Computed values

## C (space group No. 227), Os$_{C}$, charge +1, spin 1/2, about D2d symmetry, nucleus: C with 4 C at 1.53 to 1.55 Å, 3.93 Å from the atom with the most spin, mean of 4 alike
HSE06 hybrid DFT results
A(¹³C) principal value (smallest in magnitude): 3.23 MHz
principal ¹³C hyperfine coupling constant of intermediate magnitude: 3.34 MHz
¹³C hyperfine principal value A$_{zz}$ (largest in magnitude): 6.47 MHz
core spin-polarisation contribution to the ¹³C Fermi contact term: -0.71 MHz

## 3C-SiC, P$_{Si}$-H$_{i}$ pair, 3C polytype, charge +1, spin 1/2, about C3v symmetry, nucleus: C with 1 P at 1.77 Å and 3 Si at 1.92 Å, 1.77 Å from the atom with the most spin, mean of 3 alike
HSE06 hybrid DFT results
remark: this charge is never the stable one
A(¹³C) principal value (smallest in magnitude): 6.39 MHz
principal ¹³C hyperfine coupling constant of intermediate magnitude: 6.87 MHz
¹³C hyperfine principal value A$_{zz}$ (largest in magnitude): 20.0 MHz
core spin-polarisation contribution to the ¹³C Fermi contact term: -2.49 MHz